Simulation summary

crystal; system; theory; ¹⁴N isotropic hyperfine coupling constant [MHz]; axial part b of the ¹⁴N hyperfine interaction (A∥ = a_iso + 2b) [MHz]; ¹⁴N quadrupole coupling constant e²qQ/h [MHz]; spin density integrated over the atom's Voronoi cell [electrons]
aluminum nitride (AlN); Be–Ti defect pair (BeAl–TiAl), charge -1, spin 1/2, about Cs symmetry, nucleus: N with 3 Al at 1.87 Å and 1 Ti at 2.14 Å, 2.14 Å from the atom with the most spin; DD-PBE0 on HSE06 geometries; -3.06; 1.07; 0.27; 0.027